Simulation summary

NHN adsorbed on N-terminated ε-TaN(10-11) / optB88-vdW//rev-vdW-DF2 (remark: the same calculation in rev-vdW-DF2 missed its lab check) / formation energy (reference species: NH$_{3}$(g), H$_{2}$(g)) -0.82 eV
4H-carborundum, V_C, 4H, hexagonal carbon site, +2 charge state, defect density 1e20 cm⁻³, electron-phonon scattering neglected, isotropic average / HSE06 (partly with r2SCAN force constants) + T-matrix and Boltzmann transport (remark: the same calculation in r2SCAN missed its lab check on dopants that give free carriers; the defect's scattering is probably a little low; from a small supercell, whose images affect the defect strongly; a lower structure may have been missed; this charge state may not be the stable one) / lattice thermal conductivity suppression (1 − κ$_{L}$/κ$_{L}$,0) at 300 K 60 % / defect-induced thermal resistivity at 300 K 3.1 m K/kW
Sn silicate Sn-O bond cleavage by H$_{3}$PO$_{4}$ (Sn(OH)$_{3}$-OSi(OH)$_{3}$ cluster, water as solvent), 3 additional explicit water molecules, 1 M etchant, pathway in which the metal first binds the incoming group / LC-ωPBE-D3(BJ)/SMD//B3LYP-D4 (remark: this method missed its lab check; the vibrations don't confirm a saddle; the metal has fewer neighbors than in many solids, so may react far more easily than its film; the metal may hold too few waters; ωB97M-V's barriers on metals are below measured ones; forms with a further bridge, which can be much lower, were left out) / Gibbs free energy barrier at 25 °C (largest rise from the reactants or any preceding minimum) 53.4 kJ/mol / log10 of the per-bond transition state theory rate in s⁻¹ at 25 °C in 1 M etchant 3.4
alpha-Al2O3 (R-3c), 300 K, relaxation-time approximation / PBEsol (partly with r2SCAN force constants) + Boltzmann transport (3- and 4-phonon and isotope scattering) / phonon frequency at 10% thermal conductivity accumulation 1.6 THz / phonon frequency at 50% thermal conductivity accumulation 5.0 THz / phonon frequency at 90% thermal conductivity accumulation 13 THz
gas-phase reaction SeH(iBu) → SeH2 + Me2C=CH2 / ωB97M(2)//PBE0-D3(BJ) (remark: not checked against measurements) / ΔH‡ (298 K), one step 274.7 kJ/mol
one Ar atom on free-standing monolayer h-BN with a single B vacancy / transition-state theory on r2SCAN+rVV10 (remark: not checked against measurements; rough, by a factor of ten or more; no tunnelling) / decadic logarithm of the sheet penetration rate (s⁻¹ per opening, from free gas at 1 bar, 25 °C) -85.4 / decadic logarithm of the pre-exponential factor for sheet penetration (s⁻¹ per opening, free-gas reference at 1 bar, 25 °C) 5.3 / decadic logarithm of the sheet penetration rate (s⁻¹ per opening, from free gas at 1 bar, 400 °C) -34.6 / decadic logarithm of the pre-exponential factor for sheet penetration (s⁻¹ per opening, free-gas reference at 1 bar, 400 °C) 5.6
dissociative electron capture by gaseous InClI$_{2}$ to give InClI + I⁻ / r2SCAN-D4//ωB97X-D3(BJ) (remark: not checked against measurements) / 0 K thermochemical threshold energy -0.48 eV
amorphous mixed oxide of indium, gallium and zinc in the atomic proportions 3:2:1, Ga atom (neighbours O at 1.83, 1.84, 1.86 and 1.88 Å; nearest metal Zn at 2.88 Å), quenched, defect-free, sample ID 1 / r2SCAN ΔSCF (remark: not checked against measurements; a learned potential made the glass) / Ga 2p chemical shift in binding energy, referenced to the average of all Ga sites in the defect-free film 0.05 eV
beta-trisilicon tetranitride, arsenic replacing nitrogen, defect conc. 1E20/cm3, N site (Wyckoff 6h), net charge +2, interstitial-like As next to the vacated site, excl. carrier scattering of phonons / HSE06 (partly with r2SCAN force constants) + T-matrix and Boltzmann transport (remark: the same calculation in r2SCAN missed its lab check on dopants that give free carriers; the defect's scattering is probably a little low; this method makes the pure crystal's conductivity far too high) / κ$_{L}$ (⊥ c, 300 K) 50.0 W/mK / κ$_{ph}$(300 K) along c 80.3 W/mK
aqueous conversion of [Bi(H2PO4)(OH)(H2O)4]⁺ (pentagonal pyramidal, singlet, ligand bound by 1 phosphoryl O, protonated at phosphoryl O ×2) to [Bi(HPO4)(H2O)4]⁺ (octahedral, singlet, ligand bound by 2 phosphoryl O, protonated at phosphoryl O), balanced by liquid water; ligand, in any protonation state: phosphate / r2SCAN-D4/SMD//B3LYP-D4 with no outer waters (remark: not checked against measurements) / ΔG°(25 °C) 15.7 kJ/mol
low quartz (silicon(IV) oxide), silicon-site vacancy complexed with fluorine replacing oxygen, charge -2, C1 symmetry, local vibrational mode: the only one, mainly a stretch of Si-F, in a phonon gap / HSE06 at r2SCAN's lattice (remark: its lab check passed, but had no case like this) / harmonic wavenumber 980 cm⁻¹
TaNiB2 (Pnma), r2SCAN structure, axes b < a < c / LAK + Boltzmann transport with a constant mean free path (remark: the same calculation in r2SCAN missed its lab check; a component's sign depends on the scattering that is assumed; so anisotropic that a polycrystal's value can lie far from the mean) / ordinary low-field Hall coefficient R$_{H}$ for B ∥ a at 295 K (negative for electrons) 4.45 ×10⁻¹⁰ m³/C / initial slope dρ_H/dB of the ordinary Hall resistivity for B ∥ b at 295 K (negative if electron-like) 11.1 ×10⁻¹⁰ m³/C / low-field ordinary Hall coefficient R$_{H}$ at 295 K for B ∥ c 0.662 ×10⁻¹⁰ m³/C / orientationally averaged weak-field ordinary Hall coefficient at 295 K 5.42 ×10⁻¹⁰ m³/C
Cu (copper) (Fm-3m, #225), palladium–vacancy pair, in the lowest-lying minimum on its diffusion path / r²SCAN (remark: a rival form or path lies close; the same calculation in PBEsol missed its lab check) / lowest eigenvalue of the elastic dipole tensor (positive for lattice expansion) -1.0 eV / middle principal value of the elastic dipole tensor P$_{ij}$ (positive = expands the crystal) 0.2 eV / highest principal component of the elastic dipole tensor, P$_{max}$ (positive for expansion of the host) 0.5 eV
GaN, layered hexagonal, buckling suppressed by constraint, Sc dopant on 41.7% of cation sites, epitaxially strained to the (0001) plane of the wurtzite phase at +2% biaxial strain, single Ga$_{28}$Sc$_{20}$N$_{48}$ SQS / LDA (remark: not checked against measurements) / a-axis lattice parameter 3.369 Å / c-axis length 4.588 Å
bare Cu2O(111), ordered monolayer of the phosphonic acid C12H24F3O3P (R-PO(OH)2 → RPO3H* + H*, R = 12,12,12-trifluorododecyl, H* on a surface anion) / rev-vdW-DF2 (remark: this kind of calculation missed its lab check; a non-stoichiometric surface may be more stable; at one density or more, includes a rearrangement of the surface; at one density or more, a proton has passed between the heads, so the equation gives their average form) / preferred areal density based on per-molecule energy (2.15 versus 3.23) 2.15 molecules/nm²
SiHI$_{3}$(a) → SiI$_{3}$(a) + H(a) on the (110) face of CsCl-prototype RuSi terminated by both Ru and Si / RPBE//rev-vdW-DF2 (remark: the path may rise further; it probably has a faster way to split; only an estimate, as no saddle converged; the reactant is unbound in this method, so this means little) / E$_{TS}$ − E$_{IS}$, with the adsorbed reactant as initial state 0.18 eV